DFT results

[r2SCAN meta-GGA] Ba2PdAg3In4 (P-4m2): absorption of a small sphere in water (400 to 700 nm) = 33 μm²/μm³, absorption of a small sphere in water (700 to 1350 nm) = 4.4 μm²/μm³
[r2SCAN meta-GGA] InPt5Sb (P4/mmm): absorption of a small sphere in water (400 to 700 nm) = 14 μm²/μm³, absorption of a small sphere in water (700 to 1350 nm) = 2.6 μm²/μm³
[r2SCAN meta-GGA] Mo3NiTi4 (Pmmm): absorption of a small sphere in water (400 to 700 nm) = 13 μm²/μm³, absorption of a small sphere in water (700 to 1350 nm) = 4.0 μm²/μm³
[r2SCAN meta-GGA] Al3Cu (P42/n): absorption of a small sphere in water (400 to 700 nm) = 5.3 μm²/μm³, absorption of a small sphere in water (700 to 1350 nm) = 1.8 μm²/μm³
[r2SCAN meta-GGA] CrN3Sr3 (P63/m): absorption of a small sphere in water (400 to 700 nm) = 13 μm²/μm³, absorption of a small sphere in water (700 to 1350 nm) = 4.6 μm²/μm³
[r2SCAN meta-GGA] LaPd2Zn9 (I41/amd): absorption of a small sphere in water (400 to 700 nm) = 18 μm²/μm³, absorption of a small sphere in water (700 to 1350 nm) = 3.8 μm²/μm³
[r2SCAN meta-GGA] HfRuZr4 (C2/m): absorption of a small sphere in water (400 to 700 nm) = 12 μm²/μm³, absorption of a small sphere in water (700 to 1350 nm) = 4.4 μm²/μm³
[r2SCAN meta-GGA] Ir6MgSi4 (P-6m2): absorption of a small sphere in water (400 to 700 nm) = 14 μm²/μm³, absorption of a small sphere in water (700 to 1350 nm) = 4.7 μm²/μm³
[r2SCAN meta-GGA] ordered Zr0.5Ti0.5Pt3 (P63/mmc): absorption of a small sphere in water (400 to 700 nm) = 6.7 μm²/μm³, absorption of a small sphere in water (700 to 1350 nm) = 2.6 μm²/μm³
[r2SCAN meta-GGA] PtRuScZn (Pmmm): absorption of a small sphere in water (400 to 700 nm) = 12 μm²/μm³, absorption of a small sphere in water (700 to 1350 nm) = 5.7 μm²/μm³
[r2SCAN meta-GGA] CaCdO8Tl4 (R3m): absorption of a small sphere in water (400 to 700 nm) = 10 μm²/μm³, absorption of a small sphere in water (700 to 1350 nm) = 3.0 μm²/μm³
[r2SCAN meta-GGA] MoPt3Rh4 (I4/mmm): absorption of a small sphere in water (400 to 700 nm) = 7.6 μm²/μm³, absorption of a small sphere in water (700 to 1350 nm) = 1.8 μm²/μm³
[r2SCAN meta-GGA] Rh6Si4Zr (P-6m2): absorption of a small sphere in water (400 to 700 nm) = 13 μm²/μm³, absorption of a small sphere in water (700 to 1350 nm) = 4.6 μm²/μm³
[r2SCAN meta-GGA] AlY (Cmcm): absorption of a small sphere in water (400 to 700 nm) = 23 μm²/μm³, absorption of a small sphere in water (700 to 1350 nm) = 7.2 μm²/μm³
[r2SCAN meta-GGA] AgAl4 (Immm): absorption of a small sphere in water (400 to 700 nm) = 5.9 μm²/μm³, absorption of a small sphere in water (700 to 1350 nm) = 1.4 μm²/μm³
[r2SCAN meta-GGA] RhRu2V3 (P4/mmm): absorption of a small sphere in water (400 to 700 nm) = 8.9 μm²/μm³, absorption of a small sphere in water (700 to 1350 nm) = 4.1 μm²/μm³
[r2SCAN meta-GGA] Hf2Ni7 (C2/m): absorption of a small sphere in water (400 to 700 nm) = 15 μm²/μm³, absorption of a small sphere in water (700 to 1350 nm) = 3.8 μm²/μm³
[r2SCAN meta-GGA] Nb4Ta3 (I4/mmm): absorption of a small sphere in water (400 to 700 nm) = 15 μm²/μm³, absorption of a small sphere in water (700 to 1350 nm) = 4.3 μm²/μm³
[r2SCAN meta-GGA] Co7Fe (Cmmm): absorption of a small sphere in water (400 to 700 nm) = 15 μm²/μm³, absorption of a small sphere in water (700 to 1350 nm) = 4.3 μm²/μm³
[r²SCAN+rVV10] SeTe (I4/mmm): absorption of a small sphere in water (400 to 700 nm) = 4.4 μm²/μm³, absorption of a small sphere in water (700 to 1350 nm) = 0.80 μm²/μm³
[r2SCAN meta-GGA] GeNbTi (P4/nmm): absorption of a small sphere in water (400 to 700 nm) = 12 μm²/μm³, absorption of a small sphere in water (700 to 1350 nm) = 4.8 μm²/μm³
[r2SCAN meta-GGA] Rh5Sc2Si (Pbam): absorption of a small sphere in water (400 to 700 nm) = 11 μm²/μm³, absorption of a small sphere in water (700 to 1350 nm) = 6.0 μm²/μm³
[r2SCAN meta-GGA] Ir2Pt (I4/mmm): absorption of a small sphere in water (400 to 700 nm) = 7.6 μm²/μm³, absorption of a small sphere in water (700 to 1350 nm) = 1.6 μm²/μm³
[r2SCAN meta-GGA] ordered Ni3As0.5P0.5 (Amm2): absorption of a small sphere in water (400 to 700 nm) = 18 μm²/μm³, absorption of a small sphere in water (700 to 1350 nm) = 6.1 μm²/μm³
[r2SCAN meta-GGA] Al2BaGa2 (I4/mmm): absorption of a small sphere in water (400 to 700 nm) = 12 μm²/μm³, absorption of a small sphere in water (700 to 1350 nm) = 4.6 μm²/μm³
[r2SCAN meta-GGA] Mg6AuBi2 (P-62m): absorption of a small sphere in water (400 to 700 nm) = 11 μm²/μm³, absorption of a small sphere in water (700 to 1350 nm) = 3.1 μm²/μm³
[r2SCAN meta-GGA] Pd6AgBi2 (C2/m): absorption of a small sphere in water (400 to 700 nm) = 18 μm²/μm³, absorption of a small sphere in water (700 to 1350 nm) = 5.3 μm²/μm³
[r2SCAN meta-GGA] Li2Mg2PdRhZn2 (P-4m2): absorption of a small sphere in water (400 to 700 nm) = 27 μm²/μm³, absorption of a small sphere in water (700 to 1350 nm) = 3.1 μm²/μm³
[r2SCAN meta-GGA] neodymium tetraboride (NdB4) (P4/mbm): absorption of a small sphere in water (400 to 700 nm) = 19 μm²/μm³, absorption of a small sphere in water (700 to 1350 nm) = 8.9 μm²/μm³
[r2SCAN meta-GGA] Sr3Nb2O7 (I4/mmm): absorption of a small sphere in water (400 to 700 nm) = 5.8 μm²/μm³, absorption of a small sphere in water (700 to 1350 nm) = 46 μm²/μm³
[r2SCAN meta-GGA] MgSn8Sr2 (P4/mmm): absorption of a small sphere in water (400 to 700 nm) = 12 μm²/μm³, absorption of a small sphere in water (700 to 1350 nm) = 2.0 μm²/μm³
[r2SCAN meta-GGA] Ba3AuIn3Ge2 (P-62m): absorption of a small sphere in water (400 to 700 nm) = 16 μm²/μm³, absorption of a small sphere in water (700 to 1350 nm) = 3.8 μm²/μm³